We ran GGA-PBE on Al9Co3La2 (space group Cmcm) and found that its volume is 16.8 Å³/atom. When TiHfSr2O6 (space group Amm2) (+1.5% [001]/[100] shear strain) is calculated with GGA-PBE, the energy relative to the unstrained cell is 0.735 meV/atom and the shear stress is 1.172 GPa.